Calculated properties

γ-Y2Si2O7 (P21/c), interstitial Fe
functional: the study of a defect (r2SCAN, against HSE06's band edges)
defect formation energy at mid-gap under the most favorable growth conditions: 2.69 eV
ΔE_f of the interstitial (E_F at mid-gap, μ of the pure element): 2.69 eV

Au2Sn3 (Pnma)
functional: r2SCAN+rVV10
elongation of the equilibrium morphology: 1.08
equilibrium crystal shape (ECS) flatness: 1.07
dominant facet family's share of the equilibrium crystal shape (ECS) area: 20 %
mean surface energy of the equilibrium morphology: 0.89 J/m²
formation energy at a particle size of 5 nm: 0.040 eV/atom
Wulff shape sphericity Ψ: 0.97

(001) Sc4O5 surface (I4/m)
functional: r2SCAN
work function Φ: 1.7 eV

YCu4Ge2 (P42/mnm)
functional: r2SCAN
average volume per atom: 15 Å^3/atom